Q: What does r2SCAN give for the F(O)-H(i) associate in alpha-quartz SiO2 (P3221) (charge 0, C1 symmetry, atom: the defect's H, with 1 Si as neighbours)?
A: The largest principal self-force constant with all other atoms frozen is 22.7 eV/Å², the on-site force constant along the intermediate principal axis (all other atoms fixed) is 3.21 eV/Å², the self-force constant along the softest principal axis with the rest of the lattice frozen is 2.95 eV/Å² and the E_ZP(H) − E_ZP(D) in the harmonic approximation is 76 meV.

Task: estimate the r2SCAN result for the B(Si)-V(Si) associate in diamond cubic Si (charge 0, Cs symmetry, atom: the defect's B, with 3 Si as neighbours).
Answer: largest principal self-force constant with all other atoms frozen 16.0 eV/Å², on-site force constant along the intermediate principal axis (all other atoms fixed) 15.9 eV/Å² and self-force constant along the softest principal axis with the rest of the lattice frozen 5.31 eV/Å²

Task: estimate the r2SCAN result for the F(N)-V(Ga) associate in hexagonal GaN (charge 0, C1 but nearly Cs symmetry, atom: the defect's F, with 3 Ga as neighbours).
Answer: largest principal self-force constant with all other atoms frozen 6.53 eV/Å², on-site force constant along the intermediate principal axis (all other atoms fixed) 5.59 eV/Å² and self-force constant along the softest principal axis with the rest of the lattice frozen 3.79 eV/Å²

Task: estimate the r2SCAN result for the Ba(Hf)-Si(Hf) associate in monoclinic HfO2 (P21/c) (charge -2, C1 symmetry, atom: the defect's Si, with 5 O as neighbours).
Answer: largest principal self-force constant with all other atoms frozen 41.0 eV/Å², on-site force constant along the intermediate principal axis (all other atoms fixed) 31.4 eV/Å² and self-force constant along the softest principal axis with the rest of the lattice frozen 12.7 eV/Å²

Q: What does r2SCAN give for interstitial N in 3C-SiC (F-43m) (3C polytype, charge +2, C2v symmetry, atom: the defect's N, with 1 C and 2 Si as neighbours)?
A: The largest principal self-force constant with all other atoms frozen is 61.7 eV/Å², the on-site force constant along the intermediate principal axis (all other atoms fixed) is 19.3 eV/Å² and the self-force constant along the softest principal axis with the rest of the lattice frozen is 6.16 eV/Å².

Task: estimate the r2SCAN result for the Ti(Si)-H(i) associate in β-Si3N4 (charge -1, Cs symmetry, atom: the defect's H, with 1 Ti, 2 Si and 3 N as neighbours).
Answer: largest principal self-force constant with all other atoms frozen 10.7 eV/Å², on-site force constant along the intermediate principal axis (all other atoms fixed) 9.68 eV/Å², self-force constant along the softest principal axis with the rest of the lattice frozen 6.77 eV/Å² and E_ZP(H) − E_ZP(D) in the harmonic approximation 84 meV